Relaxed structures from a DFT study of these cases:
- a Ge dangling bond (backed by three Si) with added F near the interface of SiO2 on relaxed Si0.75Ge0.25(001)
- a Ge dangling bond (backed by three Si) near the interface of SiO2 on relaxed Si0.75Ge0.25(001)

They can include metastable forms and reference structures, such as a clean host or a free molecule. Learned potentials proposed many of the starting structures, and made any amorphous part.

A periodic cell (FGe24H3O72Si112), relaxed in r2SCAN:
212
Lattice="10.9898 0 0 0 10.9898 0 0.0872 0.6446 30.3031" pbc="T T T"
O 10.399 5.405 0.032
Si 4.873 10.44 0.011
O 10.857 0.407 0.288
Ge 6.512 1.177 0.547
Si 6.563 6.189 0.473
Ge 1.546 7.223 0.463
O 6.188 7.77 0.483
O 3.39 10.968 0.453
Si 4.635 4.682 0.605
Si 0.902 1.556 0.848
Si 9.815 10.219 0.778
Si 9.43 4.386 0.857
Si 5.423 8.687 1.632
Si 2.832 5.705 1.822
Si 2.643 0.42 1.874
Si 5.524 2.925 1.909
Si 0.05 8.525 1.905
Si 8.162 0.263 2.035
Si 10.793 3.044 2.162
Si 8.095 5.708 2.175
Si 4.128 7.21 3.134
Si 4.078 1.663 3.28
Si 1.407 4.386 3.258
Si 9.599 7.174 3.27
Si 1.46 9.836 3.256
Si 6.854 9.758 3.254
Si 9.478 1.622 3.449
Si 6.842 4.216 3.426
Ge 5.45 0.189 4.617
Ge 5.418 5.729 4.614
Ge 10.975 5.746 4.64
Si 2.797 8.485 4.636
Ge 10.981 0.187 4.652
Si 2.742 3.02 4.667
Si 8.252 8.494 4.676
Si 8.21 2.973 4.846
Ge 6.881 7.08 6.044
Ge 1.384 1.61 6.059
Ge 6.828 1.551 6.127
Si 4.079 4.362 6.077
Si 9.629 4.355 6.102
Ge 1.399 7.127 6.055
Si 4.111 9.822 6.063
Si 9.609 9.817 6.084
Si 2.762 0.201 7.441
Si 5.49 8.47 7.427
Si 8.261 0.186 7.468
Si 5.452 2.981 7.454
Si 10.989 2.975 7.453
Si 2.737 5.713 7.456
Si 8.254 5.705 7.457
Si 10.984 8.473 7.457
Si 4.101 1.598 8.809
Si 9.62 1.591 8.803
Si 1.387 4.317 8.807
Si 6.89 4.305 8.8
Si 4.116 7.099 8.786
Si 9.604 7.094 8.809
Si 1.4 9.815 8.81
Si 6.884 9.805 8.799
Si 2.766 2.974 10.177
Si 8.275 2.954 10.174
Ge 5.479 5.685 10.161
Ge 10.963 5.666 10.181
Si 2.778 8.454 10.181
Si 8.242 8.461 10.169
Ge 5.502 11.193 10.182
Ge 11 11.189 10.195
Ge 1.425 1.615 11.613
Ge 6.921 1.601 11.615
Si 4.119 4.307 11.577
Si 9.611 4.278 11.6
Ge 1.409 7.041 11.579
Ge 6.881 7.076 11.58
Si 4.14 9.8 11.576
Si 9.599 9.793 11.553
Si 8.244 5.654 12.938
Si 10.948 8.407 12.888
Si 2.833 11.192 12.949
Si 5.522 3.018 12.966
Si 11.011 2.976 13.009
Si 2.761 5.619 12.989
Si 5.475 8.429 12.972
Si 8.303 11.161 12.974
Si 1.361 9.79 14.14
Si 4.232 1.602 14.31
Si 9.642 1.595 14.336
Si 4.069 7.048 14.319
Si 9.635 6.975 14.271
Si 6.945 9.734 14.287
Si 1.428 4.266 14.439
Si 6.852 4.405 14.38
Si 8.272 3.011 15.648
Si 2.63 8.424 15.563
Si 8.318 8.355 15.637
Ge 0.068 11.143 15.644
Ge 5.658 11.163 15.66
Si 2.816 2.83 15.777
Ge 11.029 5.714 15.803
Ge 5.442 5.811 15.825
Ge 3.734 10.139 16.726
Si 10.105 9.318 16.817
Si 1.998 0.819 16.874
Si 0.863 7.683 16.95
Si 7.104 1.551 17.012
Si 4.192 4.229 17.138
Ge 9.742 4.129 17.194
Si 6.904 7.224 17.167
H 10.768 3.073 17.628
O 8.343 0.918 17.92
O 7.527 6.083 18.146
O 6.369 8.387 18.21
H 3.947 9.726 18.173
Si 5.478 2.598 18.297
O 3.258 5.025 18.277
O 9.713 9.704 18.377
O 1.829 0.676 18.539
O 1.088 7.579 18.598
O 4.313 1.51 18.703
Si 8.733 5.387 18.97
Si 8.866 10.896 19.066
O 0.865 5.128 19.436
Si 2.886 1.493 19.465
O 2.196 2.935 19.504
Si 2.345 4.513 19.519
O 9.741 6.568 19.477
O 6.163 3.031 19.703
Si 0.353 6.641 19.695
Si 6.521 9.021 19.695
O 7.53 10.277 19.744
O 9.828 0.658 20.149
O 5.063 9.52 20.226
O 8.097 4.676 20.294
Si 6.65 4.118 20.778
O 5.552 5.303 20.797
O 7.06 7.92 20.776
O 3.182 1.008 20.968
O 2.965 4.892 20.954
O 3.867 7.308 20.977
O 0.726 7.098 21.195
Si 4.18 5.802 21.467
Si 4.279 8.793 21.452
Si 10.341 11.266 21.643
O 2.963 9.592 21.904
O 9.904 9.727 21.85
O 0.933 11.354 21.988
O 6.723 3.377 22.202
Si 2.527 11.134 22.161
Si 6.818 7.909 22.383
O 9.566 1.19 22.708
O 5.373 8.619 22.659
Si 0.605 6.812 22.776
O 6.862 6.396 22.931
O 11.024 5.342 23.118
O 4.218 5.693 23.08
O 7.949 8.691 23.197
Si 9.515 9.014 23.24
O 10.519 7.794 23.44
O 2.018 7.009 23.525
O 3.113 0.533 23.619
Si 6.443 3 23.748
O 9.566 3.441 23.896
O 5.03 2.268 23.972
Si 9.124 1.924 24.065
O 7.522 1.896 24.216
Si 3.234 6.239 24.25
Si 10.059 4.885 24.332
Si 7.18 5.871 24.436
O 9.7 9.94 24.515
O 6.566 4.38 24.603
O 8.783 5.842 24.579
Si 3.961 1.335 24.75
O 2.737 4.971 25.106
O 3.987 7.284 25.216
O 9.763 1.318 25.423
O 2.928 2.362 25.45
O 6.571 6.919 25.514
O 10.866 4.819 25.724
Si 10.141 10.78 25.781
O 4.636 11.402 25.925
O 0.745 10.662 26.023
Si 3.103 3.802 26.145
Si 5.219 7.441 26.256
O 4.585 3.992 26.759
O 5.282 8.98 26.753
O 9.388 10.2 27.097
Si 4.503 10.341 27.183
Si 10.559 4.87 27.3
O 2.919 10.06 27.336
O 2.164 3.865 27.436
O 4.997 6.481 27.54
Si 1.5 10.782 27.454
O 9.026 5.313 27.581
O 1.578 1.343 27.855
O 0.542 6.008 27.945
O 10.757 3.399 27.979
Si 5.133 4.919 27.961
O 6.658 4.404 28.135
Si 1.266 2.851 28.295
Si 10.003 9.62 28.477
O 9.999 8.012 28.606
O 0.592 10.017 28.552
O 5.019 10.831 28.667
Si 7.944 5.136 28.758
Si 0.137 6.978 29.177
O 7.422 6.562 29.345
O 4.356 4.775 29.379
H 7.243 2.273 29.55
O 9.207 10.276 29.713
O 1.599 3.001 29.86
O 8.591 4.299 30.002
F 2.931 8.923 30.165

A periodic cell (FGe24H3O72Si112), relaxed in HSE06:
212
Lattice="10.9898 0 0 0 10.9898 0 0.0872 0.6446 30.3031" pbc="T T T"
O 10.589 5.308 0.166
O 10.914 0.351 0.341
O 5.403 9.174 0.445
O 3.57 10.996 0.421
Ge 6.624 1.22 0.54
Ge 1.629 7.22 0.606
Si 4.692 4.71 0.73
Si 0.958 1.522 0.831
Si 6.566 6.266 0.75
Si 9.857 10.184 0.815
Si 9.494 4.377 0.926
Si 5.784 8.246 1.734
Si 2.752 0.411 1.806
Si 5.6 2.906 1.946
Si 2.882 5.672 1.937
Si 0.085 8.503 1.975
Si 8.197 0.212 2.065
Si 10.835 2.968 2.19
Si 8.195 5.664 2.292
Si 4.207 7.126 3.237
Si 1.551 9.835 3.242
Si 4.148 1.62 3.282
Si 1.443 4.322 3.301
Si 6.947 9.668 3.296
Si 9.673 7.148 3.36
Si 9.526 1.558 3.486
Si 6.917 4.155 3.486
Ge 5.503 0.119 4.613
Ge 0.068 0.146 4.668
Si 2.805 2.967 4.684
Ge 0.05 5.695 4.69
Ge 5.495 5.659 4.685
Si 2.859 8.467 4.653
Si 8.333 8.46 4.753
Si 8.275 2.91 4.893
Ge 6.869 1.49 6.143
Ge 1.437 1.58 6.083
Si 4.128 4.307 6.111
Si 9.678 4.318 6.137
Ge 6.937 7.046 6.092
Ge 1.461 7.103 6.074
Si 4.16 9.793 6.088
Si 9.686 9.797 6.126
Si 5.535 8.443 7.449
Si 2.812 0.173 7.46
Si 0.051 2.947 7.475
Si 5.499 2.932 7.473
Si 2.793 5.684 7.471
Si 8.306 5.67 7.489
Si 0.053 8.44 7.485
Si 8.315 11.145 7.491
Si 4.141 1.57 8.827
Si 9.663 1.573 8.817
Si 1.433 4.297 8.816
Si 6.93 4.273 8.81
Si 4.159 7.076 8.8
Si 9.649 7.07 8.826
Si 1.449 9.792 8.827
Si 6.929 9.778 8.811
Si 8.316 2.936 10.181
Si 2.805 2.955 10.182
Ge 11.007 5.645 10.187
Ge 5.52 5.663 10.166
Si 2.82 8.433 10.191
Si 8.281 8.44 10.176
Ge 0.051 11.17 10.202
Ge 5.543 11.169 10.189
Ge 1.455 1.605 11.618
Ge 6.952 1.59 11.611
Si 4.148 4.296 11.574
Si 9.642 4.271 11.598
Ge 1.438 7.031 11.582
Ge 6.911 7.067 11.585
Si 4.173 9.786 11.579
Si 9.63 9.781 11.551
Si 8.28 5.652 12.933
Si 10.971 8.398 12.883
Si 2.862 11.178 12.945
Si 0.043 2.973 13.002
Si 5.55 3.01 12.95
Si 2.788 5.61 12.978
Si 5.501 8.424 12.973
Si 8.333 11.154 12.961
Si 1.379 9.782 14.129
Si 4.255 1.6 14.287
Si 9.657 1.596 14.318
Si 6.877 4.403 14.349
Si 4.079 7.05 14.304
Si 9.653 6.984 14.271
Si 6.971 9.743 14.275
Si 1.441 4.275 14.421
Si 8.287 3.016 15.62
Si 2.639 8.421 15.554
Si 8.337 8.375 15.629
Ge 0.081 11.144 15.614
Ge 5.681 11.176 15.642
Si 2.827 2.83 15.728
Ge 0.058 5.727 15.795
Ge 5.468 5.81 15.778
Ge 3.748 10.151 16.686
Si 2.014 0.828 16.821
Si 10.116 9.345 16.823
Si 7.107 1.583 16.996
Si 0.869 7.703 16.955
Si 4.196 4.235 17.065
Si 6.895 7.245 17.125
Ge 9.754 4.132 17.163
H 10.765 3.067 17.611
O 8.337 0.968 17.92
O 7.547 6.115 18.087
H 3.941 9.75 18.139
O 3.269 5.065 18.18
O 6.316 8.38 18.171
Si 5.457 2.625 18.253
O 9.719 9.771 18.371
O 1.837 0.691 18.483
O 1.086 7.594 18.605
O 4.329 1.501 18.655
Si 8.731 5.403 18.918
Si 8.828 10.928 19.06
O 0.866 5.113 19.309
Si 2.894 1.511 19.398
O 2.234 2.963 19.386
Si 2.358 4.537 19.411
O 9.746 6.563 19.447
Si 6.453 9.046 19.641
O 6.062 3.136 19.664
Si 0.356 6.607 19.659
O 7.476 10.287 19.671
O 9.713 0.689 20.203
O 8.056 4.714 20.226
O 5 9.572 20.156
Si 6.609 4.194 20.731
O 2.963 4.926 20.846
O 5.528 5.387 20.848
O 6.976 7.976 20.751
O 3.144 1.063 20.916
O 3.799 7.378 20.898
O 0.742 6.934 21.186
Si 4.109 5.883 21.417
Si 4.197 8.864 21.38
Si 10.275 11.304 21.679
O 2.88 9.665 21.833
O 0.87 0.496 21.933
O 9.975 9.736 21.873
O 6.769 3.431 22.133
Si 2.451 11.209 22.098
Si 6.732 8.031 22.356
O 5.271 8.707 22.602
Si 0.447 6.667 22.748
O 9.471 1.144 22.798
O 6.831 6.543 22.944
O 4.038 5.829 23.023
O 10.934 5.178 23.128
O 7.837 8.914 23.106
O 10.151 7.526 23.16
Si 9.44 8.946 23.163
O 2.995 0.614 23.563
O 1.769 6.997 23.626
O 5.014 2.218 23.741
Si 6.365 3.075 23.65
Si 9.08 1.848 24.195
O 7.508 2.135 24.26
O 9.896 3.207 24.312
Si 3.103 6.32 24.251
Si 10.03 4.788 24.417
Si 7.038 5.872 24.4
O 6.232 4.469 24.47
O 8.601 5.526 24.528
Si 3.947 1.389 24.619
O 9.831 9.596 24.55
O 2.768 5.037 25.154
O 3.9 7.39 25.159
O 3.043 2.454 25.418
O 9.422 0.968 25.494
O 6.488 6.928 25.505
O 4.651 11.421 25.73
O 10.803 5.154 25.779
Si 10.058 10.524 25.807
O 0.664 10.631 26.015
Si 3.146 3.863 26.179
Si 5.132 7.516 26.208
O 5.233 9.059 26.683
O 4.582 4.075 26.884
Si 4.493 10.46 27.041
O 9.379 9.883 27.13
O 2.912 10.237 27.278
O 2.132 3.857 27.407
Si 10.539 5.075 27.358
Si 1.435 10.824 27.42
O 4.878 6.605 27.519
O 9.052 5.602 27.725
O 1.358 1.39 27.783
O 10.69 3.555 27.936
Si 5.122 5.084 28.021
O 0.632 6.083 28.038
Si 1.161 2.906 28.246
O 6.681 4.692 28.173
O 5.06 11.09 28.44
O 0.617 9.984 28.533
Si 10.043 9.536 28.557
Si 7.934 5.414 28.872
O 10.061 7.971 28.899
Si 0.259 6.957 29.343
O 4.412 4.944 29.469
O 7.379 6.798 29.545
H 7.466 2.409 29.641
O 9.246 10.298 29.73
O 1.524 2.994 29.809
O 8.567 4.479 30.05
Si 5.095 11.234 30.078
F 2.927 8.979 30.299
